Simulation summary

[HSE06 on r²SCAN geometries] amorphous InGaZnO₄, O atom (bonded to 2 In, 1 Ga and 1 Zn; 3.21 Å from the defect) at an O vacancy (charge 0; the missing O was bonded to 1 In, 1 Ga and 1 Zn; nearest metals In at 1.8 Å, Zn at 1.9 Å, Ga at 2.3 Å, In at 2.9 Å and In at 3.5 Å) (remark: such values missed their lab check; a learned potential made the glass): quadrupole coupling C_Q of ¹⁷O = -2.76 MHz